According to DFT-PBEsol, diffusion of the Ti vacancy along the Σ5 (310)[001] symmetric tilt grain boundary in rock-salt TiN (remark: not checked against measurements) has a segregation energy relative to the same defect in bulk TiN (negative = favourable) of -0.34 eV.